Simulation summary

Compound	System	Functional	Remark	Φ_(surface+adsorbate) [eV]
Mo(110) with one threefold-site O atom per two top-layer Mo atoms (2×1 periodicity)	reacted (benzene)(1,3-cyclohexadiene)ruthenium (split into C6H8Ru (on Mo and O) and C6H6 (with no bond to the surface)), adsorbed at an areal density of 0.89/nm²	r2SCAN on r2SCAN+rVV10 geometries	other products may be lower	4.03
(2×2)-O/Ru(0001) (0.25 ML, hcp hollow)	intact adsorbed HBr, adsorbed at an areal density of 0.99/nm²	r2SCAN on r2SCAN+rVV10 geometries	at best metastable, as a reacted form is lower	4.79
clean Ir(111)	intact adsorbed ZrCp(NMe2)3, adsorbed at an areal density of 0.98/nm²	r2SCAN on r2SCAN+rVV10 geometries	at best metastable, as a reacted form is lower	3.38
bare TiN(100) surface	intact adsorbed NMe3, adsorbed at an areal density of 0.86/nm²	r2SCAN on r2SCAN+rVV10 geometries	-	2.16
bare NiAl(110) surface	adsorbed atomic O, adsorbed at an areal density of 1.08/nm²	r2SCAN on r2SCAN+rVV10 geometries	-	4.89